DFT results

Crystal & Case & Method & Remark & Adsorption energy (negative if bound) [eV] \\
\hline
PH$_3$ on an amorphous SiO$_2$ film surface with [OH] = 4.1 nm⁻² & molecular adsorption, coverage 0.69 nm⁻² & r2SCAN+rVV10 & this method missed its lab check; one small patch, and a learned potential made the glass; the surface is metastable, as it has a lower form & -0.48 \\